First-principles data

We ran transition-state theory on HSE06-D3(BJ)//r2SCAN+rVV10 on bis(1-dimethylamino-2-propoxo)nickel adsorbed on a full inhibitor layer of (dimethylamino)trimethylsilane (bound by SiMe3(NMe2) + H* → SiC3H9* + C2H7N; 0.7 per nm²) on methylated amorphous SiO2 as a model for SiOCH, with 2.8 Si–CH3 nm⁻² and 1.4 OH nm⁻² (1.45 nm² cell) (remark: not checked against measurements; one patch of a glass that a learned potential made; the slab may have a lower form; with estimated vibrations) and found that its Arrhenius parameter E_a of molecular desorption at 250 °C is 0.86 eV, its log10 of the molecular desorption rate constant in s⁻¹ at 150 °C is 8.7, its log10 of the molecular desorption rate constant in s⁻¹ at 250 °C is 10.7 and its log10 of the molecular desorption rate constant in s⁻¹ at 350 °C is 12.0.